Calculated properties

Calculations on an O atom (bonded to 1 In, 1 Ga and 1 Zn; 3.36 Å from the defect) at an O vacancy holding one H (charge -1; as H on metal; the missing O was bonded to 2 In, 1 Ga and 1 Zn; nearest metals Ga at 1.7 Å, Zn at 2.6 Å, In at 2.6 Å, In at 3.0 Å and Zn at 3.4 Å) in a-InGaZnO₄ (low density, 4.75 g/cc) with DFT (r2SCAN) (remark: not checked against measurements; a learned potential made the glass; it may ionize in a larger cell; metals trap two of the electrons, and in HSE06 such forms are almost never as stable as charge +1; includes a lasting rearrangement of the glass; without the cell's charged background, about 0.2 eV higher per unit of positive charge; with the core hole its sign may differ) yield an initial-state O 1s core-level shift (CLS) from the mean O binding energy in the defect-free film of -0.28 eV and an initial-state oxygen 1s core-electron binding energy minus that of the same atom without the defect of 0.08 eV.